Ti4TaV (C2/m) by r2SCAN => bulk modulus B 117 GPa
AgPd2Ca (I4/mmm, #139) by PBEsol => bulk modulus B 103 GPa